PBEsol gives Cd2 O6 Sn1 Ti1 (space group R3, no. 146) (+2% biaxial strain in the (0001) plane, other dimensions held) a m$_e$* of 0.31 m_0.

mBJ gives Hf2 S8 Ti1 Zr1 (space group P-42m, no. 111) (at 5 GPa) (remark: doubtful) a m$_e$* of 0.89 m_0.

LDA gives F2 Ni1 (space group P4$_2$/mnm, no. 136) (on the lattice of MnF2) a m$_e$* of 2.23 m_0.

PBEsol gives alpha-Si$_3$N$_4$ (space group P31c, no. 159) (+3% biaxial strain in the (11-20) plane) a m$_e$* of 0.46 m_0. When Si3N4 (amorphous) is measured, the electron mass is 0.5 m_e (film, approximate value).

GLLB-SC gives Cl2 Nb1 S2 (space group C2/m, no. 12) (-2.4% uniaxial strain along [100], other dimensions held) a m$_e$* of 2.35 m_0.

TPSS predicts that Hf2 O10 Zr3 (space group R-3m, no. 166) (+3% biaxial strain in the (0001) plane) has a m$_e$* of 0.91 m_0.

GLLB-SC gives Ti2Pt2GeSi (space group R3m) a m$_e$* of 0.59 m_0.

PBE gives Al5 As2 P3 (space group R3m, no. 160) a m$_e$* of 0.33 m_0.